First-principles data

metallic rhodium (Fm-3m), free-standing 0.76 nm thick (100) film, 4 atomic layers thick, top surface covered by an ordered nitrogen overlayer at 6.9 atoms nm⁻², T = 300 K, current ∥ [001] by RPBE on rescaled r²SCAN geometries (remark: not checked against measurements; for the clean film: functionals differ widely on its moments) -> ratio to the clean film's ballistic conductance (along the same crystal direction) 0.648
near-interfacial V_O (F added) in HfO2/Si(001), 0.3 Å into the amorphous HfO2 from interface 1, the upper (001) face of Si against HfO2 by HISS (remark: one site in one model; the defect moves or rebonds away from this site; a nearby site is lower; not checked against measurements) -> passivation reaction energy (negative if exothermic) exchanging atoms with F2 molecules (Fermi level at mid-gap of Si) -4.64 eV, passivation reaction energy (negative if exothermic) from HF, releasing 1/2 H2 (Fermi level at mid-gap of Si) -1.60 eV
elementary step CH3NH* + * → CH2NH* + H* on Ir(111) by RPBE//rev-vdW-DF2 -> activation barrier from the adsorbed reactant 0.71 eV
amorphous In-Ga-Zn oxide (In:Ga:Zn = 10:1:1), Ga atom (bonded to 4 O; 3.67 Å from the defect) at an O vacancy holding one H (charge +1; as H on metal; the missing O was bonded to 3 In; nearest metals In at 1.8 Å, In at 2.2 Å, In at 2.3 Å, In at 3.2 Å and In at 3.6 Å) by LAK on r²SCAN geometries (remark: such values missed their lab check; a learned potential made the glass) -> quadrupole coupling C_Q of ⁷¹Ga -10.9 MHz
AlF adsorbed on Al/Ir-terminated IrAl(110), in-plane cell area 1.02 nm² by r²SCAN+rVV10//rev-vdW-DF2 (remark: not checked against measurements) -> mean adsorption energy per adsorbate (negative if bound) (1.0 per nm²) -3.79 eV, mean adsorption energy per adsorbate (negative if bound) (3.9 per nm²) -3.74 eV, mean adsorption energy per adsorbate (negative if bound) (5.9 per nm²) -3.76 eV, mean adsorption energy per adsorbate (negative if bound) (7.8 per nm²) -3.63 eV, mean adsorption energy per adsorbate (negative if bound) (9.8 per nm²) -3.54 eV, mean adsorption energy per adsorbate (negative if bound) (10.8 per nm²) -3.39 eV
a-Al2O3 slab with 7.2 surface OH per nm², reaction O-[C3H9Si]* + MoO2Cl2 → O-MoO2Cl* + [C3H9Si]Cl at a full inhibitor layer of chlorotrimethylsilane (bound by SiMe3Cl + H* → SiC3H9* + HCl; 2.7 per nm²), less one molecule per cell,, 10 Pa gas pressure, 1.11 nm² cell by transition-state theory on HSE06-D3(BJ)//r²SCAN+rVV10 (remark: not checked against measurements; one patch of a glass that a learned potential made; the slab has a lower form; with estimated vibrations) -> log10 of the rate constant of the reaction from the adsorbed state in s⁻¹ (400 °C) 1.7
elementary step SiH3OCH(CH3)2* + * → CH3CH(CH3)O* + SiH3* on Si-terminated TiSi2(111) in the C54 phase by rev-vdW-DF2 (remark: a lower path, on which other bonds change too, may exist; the barrier may be too low, as DFT didn't follow the whole path; DFT didn't follow the whole path) -> O-Si distance in the transition state (breaking bond) 2.36 Å, magnitude of the transition state's imaginary frequency (rigid slab) 104 cm-1, net Bader charge on the adsorbate in the transition state -1.07 e, zero-point correction to the forward barrier -0.05 eV
Lu,Nb-codoped polar orthorhombic ZrO2 (Pca2₁) with 12.5% Lu and 12.5% Nb on the cation sites, zero stress, one Zr24Lu4Nb4O64 SQS supercell, coherent switching, oxygen moving across the cation planes, Pbcm pathway by r²SCAN+rVV10 (remark: not checked against measurements) -> switching barrier 122.1 meV per formula unit, energy of the reversed state relative to the start, with the dopants left in place 0.0 meV per formula unit, spontaneous polarization (half the charge switched along c) 66.3 μC/cm²
oxygen vacancy near the GeO2/Ge(001) interface, distance to interface 2 = 4.9 Å, in a-GeO2, Ge coordination number 2 by HSE06 hybrid DFT (remark: one site in one model; one charge is only metastable; not converged with the cell's size; this method missed its lab check) -> mass-weighted displacement ΔQ between the charge states (+1/0) 5.0 amu^½ Å
AlMe3 adsorbed on hydroxylated hexagonal La2O3(0001), with 10.0 OH per nm², not dissociated, surface concentration 0.83E14 cm-2 by RPA+rSE@PBEsol//r²SCAN+rVV10 (remark: not checked against measurements; one of several forms of this termination; counts from the monomer, though the vapour can be largely dimers; the surface is metastable, as it has a lower form; a bond of the surface opens) -> adsorption energy (negative if bound) -2.27 eV
reaction Al(Me-amd)(CH3)* → Al(Me-amd)* + CH3* on Ru(0001), Me-amd: N,N'-dimethylacetamidinate by harmonic transition-state theory on rev-vdW-DF2 (remark: this method missed its lab check on barriers; no saddle, as the path falls straight to the products) -> log10 of the forward rate constant in s⁻¹ (200 °C) 10.0, log10 of the forward rate constant in s⁻¹ (300 °C) 10.8, log10 of the forward rate constant in s⁻¹ (400 °C) 11.4, log10 of the backward rate constant in s⁻¹ (300 °C, per site at unit coverages) 12.3
gas-phase ion-pair formation e⁻ + GeMe(OH)3 → GeMe(OH)2⁺ + OH⁻ + e⁻ by CCSD(T)//ωB97X-D3(BJ) (remark: not checked against measurements) -> thermochemical threshold energy at 0 K 9.81 eV
NH2- and NH-covered beta-phase Si3N4(0001) (6.0 and 6.0 per nm², respectively), F atom (bonded to Ti; one of 2 alike) of intact adsorbed TiF4, adsorbate coverage of 0.67 per nm² by PBEsol ΔSCF on r²SCAN+rVV10 geometries (remark: its lab check passed, but had no case like this) -> core-level F 1s binding energy (from the vacuum level of the adsorbate-free surface, calibrated to one measured line) 688.73 eV
the reaction Co(tmeda)Cl2(g) + 2 SiH3CH3(g) → CoSi2(s) + tmeda(g) + C2H4(g) + 3 H2(g) + 2 HCl(g), tmeda: tetramethylethylenediamine by ωB97M-V with measured sublimation enthalpies and rev-vdW-DF2's formation energy of the solid (remark: this method missed its lab check) -> reaction enthalpy at 298 K 1.43 eV
a-HfO2 slab with 6.7 surface OH per nm², reaction C3H7O* + H* → iPrOH at a full inhibitor layer of isopropanol (bound by iPrOH + OH* → C3H7O* + H2O; 5.0 per nm²), A = 1.19 nm² per cell by transition-state theory on r²SCAN+rVV10 (remark: this method missed its lab check on layers' densities and losses; one patch of a glass that a learned potential made) -> Arrhenius activation energy of the forward reaction (250 °C) 0.46 eV, log10 of the prefactor of the forward reaction in s⁻¹ (250 °C) 13.2, log10 of the rate constant of the forward reaction in s⁻¹ (250 °C) 8.8, log10 of the reverse rate constant in s⁻¹ (250 °C) 10.0, Arrhenius activation energy of desorption of the gaseous product (250 °C) 0.92 eV, log10 of the prefactor of desorption of the gaseous product in s⁻¹ (250 °C) 17.6
the gas-phase dissociative electron attachment e⁻ + CoCl(CO)2 → CoCl(CO)⁻ + CO by r²SCAN-D4//ωB97X-D3(BJ) (remark: not checked against measurements) -> thermochemical threshold energy at 0 K -0.73 eV
a-Ga-Zn-O (cation ratio Ga:Zn = 1:2), Ga atom (bonded to 4 O; 3.02 Å from the defect) at interstitial H (charge -1; as a hydroxyl; nearest metals Zn at 2.5 Å, Zn at 2.7 Å, Zn at 2.8 Å, Ga at 2.9 Å and Ga at 3.0 Å) by r2SCAN meta-GGA (remark: not checked against measurements; a learned potential made the glass; it may ionize in a larger cell; metals trap two of the electrons, and in HSE06 such forms are almost never as stable as charge +1; without the cell's charged background, about 0.2 eV higher per unit of positive charge; with the core hole its sign may differ) -> initial-state Ga 1s binding-energy shift (relative to its element's mean in the defect-free film) -0.39 eV, initial-state Ga 1s binding-energy shift (relative to the same atom without the defect) 0.07 eV
SiH(NMe2)3 adsorbed on dried amorphous SiO2, with strained, exposed Si and 1.4 free OH per nm², coverage 0.69 per nm², reacted: split into SiC4H13N2 (on O) and C2H6N (on Si), 1 Si-N bond opened by RPBE-D3//r²SCAN+rVV10 (remark: the same calculation in r2SCAN+rVV10 missed its lab check; one small patch, and a learned potential made the glass; the surface is metastable, as it has a lower form; other products may be lower) -> reactive adsorption energy from the gas (negative if exothermic) -3.39 eV
gaseous SiH2Et2, name: diethylsilane by ωB97M-V//ωB97X-D3(BJ) -> change in the cation's energy on relaxing from the neutral's geometry -0.85 eV
aqueous conversion of [ZnF(H2O)5]⁺ (octahedral, singlet) to [ZnF(H2O)3]⁺ (tetrahedral, singlet), reaction balanced with liquid water by ωB97M-V/SMD//B3LYP-D4 with no outer waters (remark: not checked against measurements) -> standard Gibbs energy change at 25 °C 14.9 kJ/mol
a free-standing (011) film of 6 cation layers cut from monoclinic (P21/c) ZrO2, bare by r²SCAN+rVV10 (remark: not checked against measurements; the k-mesh can miss a band edge) -> electron affinity (from the bulk band edge, mean of both faces) 2.13 eV
the gas-phase ligand exchange MoH2Cp2 + AlI3 → MoHCp2I + AlHI2 by PBE0-D3(BJ)//ωB97X-D3(BJ) (remark: not checked against measurements) -> reaction enthalpy at 298 K 52.1 kJ/mol
an O vacancy holding one H in amorphous InGaZnO4 of low density (5.24 g/cm³), charge 0, with H bonded to Zn at 1.56 Å, Zn at 1.99 Å, and 2.50 Å from the nearest O by r2SCAN meta-GGA (remark: a learned potential made the glass) -> Bader charge of H -0.37 e
gaseous SiCl3(OPh), name: trichloro(phenoxy)silane by ωB97M-V//ωB97X-D3(BJ) -> C 2p share of the orbital emptied by vertical ionization 87 %, O 2p share of the orbital emptied by vertical ionization 9 %, root-mean-square radius of the orbital emptied by vertical ionization 1.9 Å
disilicon dinitride oxide (Cmc21), complex formed by a H interstitial and an O-site vacancy, charge -2, spin 1/2, about C1 symmetry, nucleus: Si with 1 O at 1.64 Å and 3 N at 1.70 to 1.74 Å, 4.66 Å from the atom with the most spin by DD-PBE0 on HSE06 geometries -> net spin on the atom (in its Voronoi cell) 0.013 electrons
isolated neutral N–Zn diatomic system, lowest state found, impact parameter b = 0, vs. E_cm by scalar-relativistic Hartree-Fock (remark: not checked against measurements) -> distance of closest approach (at 1 eV) 1.793 Å, distance of closest approach (at 3 eV) 1.545 Å, distance of closest approach (at 10 eV) 1.279 Å, distance of closest approach (at 30 eV) 1.021 Å, distance of closest approach (at 100 eV) 0.753 Å, distance of closest approach (at 300 eV) 0.552 Å
gas-phase reaction TeH(tBu) → TeH2 + Me2C=CH2 by transition-state theory on PBE0-D3(BJ) (remark: not checked against measurements) -> log10 of the high-pressure rate constant in s⁻¹ (200 °C) -5.1, log10 of the high-pressure rate constant in s⁻¹ (300 °C) -1.7, log10 of the high-pressure rate constant in s⁻¹ (400 °C) 0.7
dissociation of adsorbed HfHN into adsorbed HfN and H on Hf/N-terminated HfN(100) by RPBE//rev-vdW-DF2 (remark: the program warned about an electronic state) -> activation barrier from the adsorbed reactant 0.81 eV
molybdenum (Im-3m), free-standing 0.75 nm diameter [100] nanowire, 9 atoms per unit cell, T = 300 K, transport along the wire axis by PBEsol on rescaled r²SCAN geometries (remark: not checked against measurements; functionals differ widely on its moments) -> ballistic conductance 14.8 G₀, ballistic conductance per cross-sectional area 2.61 ×10¹⁵ S/m², ratio to the bulk's ballistic conductance per area 1.99, ratio to the bulk's conductivity (at the same constant relaxation time) 1.42
bare (100) face of TiN, reaction InMe3 → C3H8In* + H* (by C-H scission, with the H going to the surface's N; InMe3 = trimethylindium), 10 Pa gas pressure, 1.16 nm² cell by transition-state theory on optB88-vdW//r²SCAN+rVV10 (remark: r2SCAN+rVV10 missed its lab check on sticking probabilities; the product can fall back, so it assumes a further step that takes 1 s; with estimated vibrations) -> log10 of the net rate per site in s⁻¹, ignoring competing reactions (150 °C) -15.1, log10 of the net rate per site in s⁻¹, ignoring competing reactions (250 °C) -14.7, log10 of the net rate per site in s⁻¹, ignoring competing reactions (350 °C) -14.6, log10 of the net rate per site in s⁻¹, ignoring competing reactions (450 °C) -14.5
polar o-Hf0.5Zr0.5O2 with 3.12% of the cations replaced by Zn and 1.56% of the O sites left vacant as compensation, biaxially strained (0%) (111) film, one Zr16Hf15ZnO63 special quasi-random supercell, monodomain state, direction 1 the long axis and direction 3 the polar axis, with P measured from fluorite by r²SCAN+rVV10 (remark: not checked against measurements) -> piezoelectric constant e33 -1.41 C/m², piezoelectric constant e31 -1.58 C/m², piezoelectric constant e32 -1.67 C/m², piezoelectric constant e15 -0.22 C/m², piezoelectric constant e24 0.64 C/m²
the aqueous cleavage of the Sn-O bond of Sn(OH)3-OSn(OH)2CH3 (a cluster model of a tin-oxo resist) by water, 3 further explicit waters, in pure water, hydrolysis by B3LYP-D4/C-PCM (remark: this method missed its lab check; the metal has fewer neighbors than in many solids, so may react far more easily than its film; the metal may hold too few waters; ωB97M-V's barriers on metals are below measured ones; forms with a further bridge, which can be much lower, were left out) -> Gibbs energy rise at 25 °C (between the two points that set ωB97M-V's barrier) 38.5 kJ/mol